V_N+H near the h-BN/1L-MoS2 interface, 1.8 Å into the h-BN from interface 1
functional: TASK
remark: one site in one model; shallow levels aren't counted; includes a wider rearrangement of the stack; its depth differs with its charge
energetically favored charge state with EF at the top of the valence band of monolayer MoS2: 2 e
q_stable (EF = E_CBM of monolayer MoS2): 0.00 e